First-principles data

formula  case  functional  remark  result
amorphous InGaZnO$_{4}$ (a-InGaZnO$_{4}$)  O atom (bonded to 1 In, 2 Ga and 1 Zn; 3.93 Å from the defect) at an O vacancy (charge +2; the missing O was bonded to 1 In, 1 Ga and 2 Zn; nearest metals Zn at 1.9 Å, Ga at 2.1 Å, Zn at 2.5 Å, In at 3.0 Å and Ga at 3.1 Å)  r2SCAN  such values missed their lab check; a learned potential made the glass  quadrupole coupling C_Q of ¹⁷O -2.84 MHz; field-gradient asymmetry η 0.23
amorphous 1:3:6 indium-gallium-zinc oxide  O atom (bonded to 2 Ga and 1 Zn; 3.08 Å from the defect) at an O vacancy holding one H (charge +1; as H on metal; the missing O was bonded to 1 Ga and 3 Zn; nearest metals Ga at 1.7 Å, Zn at 2.1 Å, Zn at 2.4 Å, Zn at 2.8 Å and Zn at 3.3 Å)  LAK on r2SCAN geometries  such values missed their lab check; a learned potential made the glass  quadrupole coupling C_Q of ¹⁷O 5.05 MHz